First-principles data

We ran LDA on a neutral S-on-Te antisite (site 3 of 4) in Cd6HgS3Te4 (space group R3m) (42-atom cell) and found that its calculated occupied-unoccupied gap is 0.000 eV.
We ran GGA-PBEsol on rhombohedral Y2Pt6Si (space group R-3m) and found that its enthalpy of formation is -1.09 eV atom⁻¹.
We ran LDA on the (010) surface of ZnTiN2 (space group Pna21) (13.0 Å film) and found that its CBM depth below vacuum is 2.95 eV.
When V(Sb) (q = 0) in hexagonal Al3As2Sb (space group P63mc) (48-atom cell) is calculated with GGA-PBEsol (remark: doubtful: the moment doesn't fit the electron count, so bands are partly filled on this k-mesh), the net magnetic moment of the simulation cell (spin only) is 0.778 μ_B and the maximum spin magnetic moment on a single atom is 0.085 μ_B.
We ran r2SCAN+rVV10 on the (001) face of monoclinic ordered In0.5GaAl0.5O3 (space group C2/c) (7.8 Å film) and found that its CBM depth below vacuum is 4.69 eV.
We ran r²SCAN on tetragonal Rh5CoAl4 (space group P4/mmm) and found that its wavenumber of the lowest-lying optical phonon at the Brillouin zone centre (negative if imaginary) is 78.93 1/cm.
We ran BEEF-vdW on stannite-type Cu2HgSnTe4 and found that its enthalpy of formation is -0.13 eV atom⁻¹.
When the (11-20) face of trigonal NaLiCuF6 (space group P312) (10.1 Å film) is calculated with r²SCAN, the magnetic moment per atom is 0.18 μB/atom.